{"compound": "Pb3As4", "space_group": "P-43m", "method": "PET-OMAD-S (machine-learned potential)", "C11 [GPa]": 62.43, "C12 [GPa]": 41.72, "C44 [GPa]": -94.42}
{"compound": "Ba2MgB2O6", "space_group": "C2/m", "system": "cell parameters taken from Sr2MgB2O6", "method": "HSE06", "theoretical bandgap [eV]": 7.0}
{"compound": "Fr2CsCuF6", "space_group": "Fm-3m", "system": "on the lattice of Fr2CsAgF6", "method": "HSE06", "remark": "without LO-TO splitting", "highest optical phonon frequency at Γ [cm⁻¹]": 466}
{"compound": "Cu2P", "space_group": "Fm-3m", "method": "GGA-PBEsol", "volume [Å^3/atom]": 13}